First-principles data

C$_8$N$_4$H$_{24}$BrCl (P2$_1$)
functional: PBEsol
remark: doubtful
orientationally averaged effective hole mass (harmonic average): 2.632 m0

Fe$_2$CoNi(11$\bar{2}$0) (R3m), 4.9 Å thick film
functional: r2SCAN
remark: doubtful: the cells may differ in a second way, such as a distortion that only some of them made, so their differences needn't come from the stated change
density of states within about 0.2 eV of the Fermi energy: 0.669 states/eV per atom
degree of spin polarisation around E$_F$: -51.95 %

Pt5NiGeSi2 (I-4m2), (100) surface, 5.8 Å film
functional: vdW-DF2
remark: doubtful: the cell's symmetry or starting geometry may have kept it from a lower structure
density of states within about 0.2 eV of the Fermi energy: 0.411 states/eV per atom

Bi$_2$Ge$_3$O$_9$ (P6$_3$/m), Ni$_{\mathrm{Ge}}$, 1 out of 6
functional: r2SCAN+rVV10
net spin magnetisation per cell: 4 Bohr magnetons
maximum atom-resolved spin moment: 2.036 Bohr magnetons